When tetragonal VIr is calculated with r2SCAN, the electronic DOS in a window of about ±0.2 eV centered on the Fermi energy is 1.035 states/eV per atom and the average electron speed at the Fermi level is 4.553 10⁵ m/s.
We ran r2SCAN on In5AlAs6 in P-1, #2 and found that its lattice parameter a is 3.957 Å, its cell parameter along the b axis is 7.978 Å and its cell parameter along the c axis is 8.896 Å.
When vanadium-site Ti (site 2 of 2) in V3Mo5 in P4/mmm, #123 (16.7% Ti) is calculated with r2SCAN, the lattice parameter a is 3.090 Å, the cell parameter along the c axis is 12.38 Å, the mean distance between the dopant and its 8 nearest neighbours is 2.696 Å and the relative change in volume per atom is 0.922 %.
We ran r2SCAN on the (11-20) facet of Mg2CdHgSe4 in P3m1, #156 (4.3 Å film) and found that its surface energy per unit area is 0.33 J/m².
We ran PBEsol on P-site Sn (8-fold site) in alpha-WP2 (1 in 24) and found that its ΔE_sub is 1.75 eV.
When Ag2Cu4AsPS8 in Pm, #6 is calculated with PET-OMat-S (machine-learned potential), the bulk elastic modulus is 67 GPa.
When Cr12SnSi3 in Fm-3 is calculated with HISS, the calculated bandgap is 0.00 eV.
When neutral Ni on the Zr site in Zr2NiAsP in P63/mmc, #194 (30-atom cell) is calculated with PBEsol+DMFT, the long-time d-shell moment in the paramagnet (maximum over sites) is 0.096 Bohr magnetons and the largest equal-time local magnetic moment of any d shell is 0.978 Bohr magnetons.
We ran rVV10 on an atomically thin sheet of RaGa2Br6 in R3, #146 (1 layer) and found that its cleavage energy is 0.21 J/m².
When TiTa2NbMo4 in R-3m, #166 is calculated with MACE-MPA-0 (machine-learned potential), the single-crystal elastic constant C44 is 98.63 GPa, the isotropic Poisson ratio (VRH) is 0.376, the isotropic aggregate V_P is 5.265 km s⁻¹, the polycrystalline transverse sound velocity is 2.346 km s⁻¹ and the Debye temperature (elastic) is 307.9 K.
When MnGaAl in Amm2, #38 is calculated with HSE06, the electronic DOS in a window of about ±0.4 eV centered on the Fermi energy is 0.354 states/eV per atom, the spin polarisation near the Fermi level is -20.03 % and the maximum spin magnetic moment on a single atom is 3.789 Bohr magnetons.
When Zn-site Pd in zinc-blende ZnO (1 in 16) is calculated with MACE-MPA-0 (machine-learned potential), the ΔE_sub is 4.14 eV.
When the (110) facet of Rh2ZnGe in P4/mmm, #123 (8.5 Å film) is calculated with SevenNet-l3i5 (machine-learned potential), the surface energy per unit area is 0.90 J/m².
When Mg-site Al in MgIrP in Pnma, #62 (1 in 8) is calculated with r2SCAN, the lattice parameter a is 6.364 Å, the cell parameter along the b axis is 3.800 Å, the cell parameter along the c axis is 7.331 Å, the mean distance between the dopant and its 13 nearest neighbours is 2.865 Å and the relative change in volume per atom is -0.209 %.
When the (001) surface of Co8Ga in I4/mmm (3.5 Å film) is calculated with PBEsol+DMFT, the long-time d-shell moment in the paramagnet (maximum over sites) is 1.184 Bohr magnetons, the largest equal-time local magnetic moment of any d shell is 1.724 Bohr magnetons and the effective mass enhancement is 3.868.
We ran r2SCAN on Pb2Sn2SSe3 in P4mm and found that its calculated widest gap in the density of states around E_F is 0.348 eV and its calculated energy gap between occupied and unoccupied states is 0.348 eV.